DFT results

BaGa₂O₁₄P₄ [P1̄] / r²SCAN / magnitude of the Ga quadrupole coupling constant 5.60 MHz / position of the highest-frequency peak in the gallium NQR spectrum 3.01 MHz
scandium nickel arsenide Sc₃Ni₄As₄ [Pm] / r²SCAN / g(E_F) 0.63 per eV per atom
Br₂ClCr [C2/m] / r2SCAN+U+rVV10 / saturation magnetization 0.34 T
strontium gallate (SrGa₂O₄) [P2₁/c] / r²SCAN / r2SCAN band gap without spin-orbit coupling 3.42 eV; vs lab value: SrGa2O4 (phase not stated): optical gap 4.7 eV (optical absorption)
K₂MgO₁₀P₂W [P4₁2₁2] / r²SCAN / principal component of the electric field gradient at the potassium site -3.33 ×10²¹ V/m² / K-site field-gradient asymmetry parameter 0.55 / magnitude of the K quadrupole coupling constant 4.85 MHz / position of the highest-frequency peak in the potassium NQR spectrum 2.55 MHz / principal component of the electric field gradient at the magnesium site -0.72 ×10²¹ V/m² / Mg-site field-gradient asymmetry parameter 0.73
Al₂CuMnRh₂Ti₂ [P4̄m2] / r²SCAN / unscreened Drude plasma energy 3.21 eV / minimum unscreened plasma energy over polarizations 2.97 eV / lowest plasmon energy 17.04 eV / solar absorptivity of the opaque material 47 % / visible light transmittance of a 10 nm film 17 % / width of the hyperbolic region 0.00 eV
AuGe₃Te₄Y₈ [R3̄m] / r2SCAN+rVV10 / interband contribution to ε_2 at 0.5 eV 27 / interband contribution to ε_2 at 0.75 eV 12 / interband contribution to ε_2 at 1 eV 12 / interband contribution to ε_2 at 1.25 eV 11 / interband contribution to ε_2 at 1.5 eV 9.6 / interband contribution to ε_2 at 2 eV 10
Al₃CuHfRh₂Zr₂ [Amm2] / r²SCAN / DOS at the Fermi level (SOC included) 0.28 per eV per atom / SOC-corrected cohesive energy 5.48 eV/atom
Y₃Rh₂PdSn₃ intermetallic [P6̄2m] / r²SCAN / mean Bader charge on yttrium atoms 1.67 e / mean Bader charge on rhodium atoms -1.52 e / mean Bader charge on palladium atoms -1.08 e / mean Bader charge on tin atoms -0.30 e
barium lanthanum osmium oxide Ba₂LaOsO₆ [Fm3̄m] / r2SCAN shifted to the HSE06 gap / long-wavelength refractive index 2.20 / electronic part of the relative permittivity (ε_el) 4.84 / n at 589 nm 2.34 / direct absorption onset at α = 1 μm⁻¹ 2.82 eV / calculated onset–gap separation (E_onset − E_gap) 0.87 eV / direct absorption onset at α = 10 μm⁻¹ 2.90 eV
Fr3BrF2 [Immm] / r2SCAN+rVV10 / conduction-band effective mass along a 0.33 mₑ / b-axis electron effective mass 0.36 mₑ / electron effective mass along [001] 0.41 mₑ
La3P2O [Pnma] / r²SCAN / La 5d PDOS per atom integrated over occupied states 1.7 / normalized first moment of the occupied La 5d projected density of states about E_F -3.23 eV / La 4f PDOS per atom integrated over occupied states 0.2 / normalized first moment of the occupied La 4f projected density of states about E_F -2.87 eV / P 3p PDOS per atom integrated over occupied states 3.9 / normalized first moment of the occupied P 3p projected density of states about E_F -2.56 eV
Pd₁₂Cu₆Ga intermetallic [R3̄] / r²SCAN / volume 13.9 Å³/atom
Mg₆Au₅In intermetallic [Immm] / r²SCAN / heat of formation -0.53 eV/atom
C₁₂H₁₃N₃O₄S [P1̄] / r2SCAN+rVV10 / principal component of the electric field gradient at the sulfur site 19.2 ×10²¹ V/m² / S-site field-gradient asymmetry parameter 0.99 / magnitude of the S quadrupole coupling constant 32.2 MHz / position of the highest-frequency peak in the sulfur NQR spectrum 18.6 MHz
filled beta-Mn-type Mo₃NNi₂ / r²SCAN / interband contribution to ε_2 at 3 eV 21 / interband contribution to ε_2 at 5 eV 9.9